Calculations on neutral V_Pd (site 1 of 2) in TiNi3-type ThPd₃ (32-atom simulation cell) with GGA-PBEsol yield an electronic density of states near the Fermi level (within about 0.4 eV) of 0.269 states/eV per atom. Calculations on Sn_Al (site 2 of 3) in orthorhombic TiNbAl₆ (space group Cmmm) (with 16.7% tin) with r²SCAN yield an electronic density of states near the Fermi level (within about 0.4 eV) of 0.231 states/eV per atom. Calculations on orthorhombic Zr₂CN (space group Pmmm) (+3% in-plane biaxial strain, (100)-oriented (pseudocubic {110})) with RPBE yield an electronic density of states near the Fermi level (within about 0.4 eV) of 0.259 states/eV per atom. With GGA-PBE, we obtain for a (001)-oriented orthorhombic PdSn₄ surface (space group Ccce) (13.1 Å thick film) an average nearest-neighbor distance of 2.741 Å, a vertical distance between the film's topmost and bottommost nuclei of 11.71 Å and a minimum interatomic distance of 2.678 Å.